formula  case  functional  remark  log10 of the unblocked reaction probability per gas-surface encounter at 300 °C (no blocking by the layer)
the reaction Ir(CH2CHCH2)(CO)3* → Ir(CH2CHCH2)(CO)2* + CO* on Ir(211) precovered with 2.2 CH2CHCH2 per nm²  1.82 nm² cell  harmonic transition-state theory on rev-vdW-DF2  this method missed its lab check on clean surfaces' barriers; may be too fast, as any rise to the separated fragments isn't counted  0.0
reaction Si2Cl6* → 2 SiCl3* on Ni/Si-terminated NiSi(111) precovered with 1.9 acac per nm²  1.54 nm² cell, acac: acetylacetonate  harmonic transition-state theory on RPBE//rev-vdW-DF2  DFT didn't follow the whole path; may be too fast, as any rise to the separated fragments isn't counted; further bonds break past the saddle  -33.2